amorphous InGaZnO4 surface with 6.9 OH groups per nm², band of the In-O stretch of OH bonded to Ga and In (mixed with the Ga-O stretch of OH bonded to Ga and In; one mode per cell) at the reacting site before the step O-H* + O-AlMe2* → (O)2AlMe* + CH4 (earlier: AlMe3 monomer binds at O-H and loses Me as CH4), 1.2 nm² per periodic cell by rev-vdW-DF2 (remark: such values missed their lab check in r2SCAN+rVV10; one small patch, and a learned potential made the glass; less sure, as it couples to atoms that were held) -> ν̃_harm 443 cm-1
Mo(110) with O occupying threefold hollows at half-monolayer coverage, (2×1), band of the C-H stretch of CH3 bonded to N (the higher in wavenumber of 2 such; one mode per cell) at the reacting site after the step SiMe3(NMe2) → SiMe3* + NMe2*, 1.1 nm² per periodic cell by rev-vdW-DF2 (remark: such values missed their lab check in r2SCAN+rVV10; the product may have lower forms) -> ν̃_harm 2911 cm-1
C [Fd-3m], B on C's site next to Mg on C's site, charge -1, C3v symmetry, local vibrational mode: the only one, 2-fold degenerate by RPBE at r²SCAN's lattice -> ν_harm 1395 cm-1
zinc blende SeZn [F-43m, No. 216], Li–Li defect pair (Li_Zn–Li_Zn), charge 0, Cs symmetry, local vibrational mode: the 3rd highest of 4 by RPBE at r²SCAN's lattice -> harmonic frequency calculated in the 64-atom host supercell with one k-point 433 cm-1
β-Si3N4(0001) (NH2: 6.0 nm⁻², NH: 6.0 nm⁻²), band of the scissor of NH2 bonded to Si (4 modes per cell) at the reacting site after the step N-H* + HfI4 → N-HfI3* + HI, 1.5 nm² per periodic cell by r²SCAN+rVV10 (remark: such values missed their lab check in r2SCAN+rVV10; the product may have lower forms) -> intensity-weighted average harmonic wavenumber 1561 cm-1, harmonic wavenumber ν̃ of the deuterated analogue (D instead of H) 1168 cm-1
hydroxylated m-HfO2(-111) surface (OH coverage: 2.3 nm⁻² terminal, 2.3 nm⁻² bridging), band of the bend of OH bonded to two Hf (the highest in wavenumber of 4 such; one mode per cell) at the reacting site after the step O-H* + O-Hf(OH)3* → (O)2Hf(OH)2* + H2O (earlier: HfCl4 binds at O-H and loses Cl as HCl, then H2O replaces the grafted group's Cl with OH, releasing HCl (three times)), 1.3 nm² per periodic cell by DFT-PBEsol (remark: such values missed their lab check in r2SCAN+rVV10; the product may have lower forms) -> ν̃_harm 1135 cm-1
(101) surface of α-cristobalite SiO2 with 4.9 Q³ silanols/nm², band of the symmetric Si-C stretch of CH3 bonded to Si (mixed with the motion of the slab's own bonds; symmetric Si-O stretch of O bonded to two Si; one mode per cell) at the reacting site after the step O-H* + SiMe3(OEt) → O-SiMe2(OEt)* + CH4, 1.6 nm² per periodic cell by r²SCAN+rVV10 (remark: such values missed their lab check in r2SCAN+rVV10; the product may have lower forms; less sure, as it couples to atoms that were held) -> ν̃_harm 611 cm-1, harmonic wavenumber ν̃ of the deuterated analogue (D instead of H) 561 cm-1
hydroxylated α-Al2O3(0001), with 15.3 bridging OH per nm², band of the wag of CH2 bonded to C and Ru (mixed with the bend of OH bonded to two Al; 2 modes per cell) at the reacting site after the step Ru(dmbd)(CO)3 → Ru(dmbd)(CO)2* + CO (dmbd = 2,3-dimethylbutadiene), 1.4 nm² cell by r²SCAN+rVV10 (remark: such values missed their lab check in r2SCAN+rVV10; the product may have lower forms) -> intensity-weighted average harmonic wavenumber 966 cm-1, harmonic wavenumber ν̃ of the deuterated analogue (D instead of H) 738 cm-1
wurtzite GaN [P63mc], B on Ga's site next to interstitial N, charge -1, Cs symmetry, local vibrational mode: the 4th highest of 10 by DFT-r2SCAN -> ν_harm 795 cm-1, harmonic wavenumber ν̃ after ¹¹B → ¹⁰B isotope substitution of the defect boron atom 799 cm-1, harmonic wavenumber after ¹⁴N → ¹⁵N isotope substitution at an N site 1.65 Å from the defect B atom 777 cm-1
zinc blende GaP, N–Si defect pair (N_P–Si_Ga), charge -1, Cs symmetry, local vibrational mode: the 2nd highest of 8 by PBEsol at r²SCAN's lattice -> harmonic frequency calculated in the 64-atom host supercell with one k-point 568 cm-1
zinc blende AsGa [F-43m, No. 216], Be–vacancy defect pair (Be_Ga–V_Ga), charge -1, Cs symmetry, local vibrational mode: the highest of 3 by DFT-r2SCAN (remark: the ground state's spin is unsure; a nearby empty level may soften the modes too much) -> ν_harm 471 cm-1, harmonic frequency calculated in the 64-atom host supercell with one k-point 485 cm-1
adsorbate-free Ru(0001), band of the antisymmetric N-C stretch of CH3 bonded to N (the highest in wavenumber of 3 such; one mode per cell) at the reacting site after the step Ti(NMe2)4 → Ti(NMe2)3* + NMe2*, 1.0 nm² per periodic cell by r²SCAN+rVV10 (remark: such values missed their lab check in r2SCAN+rVV10; the product may have lower forms) -> ν̃_harm 1171 cm-1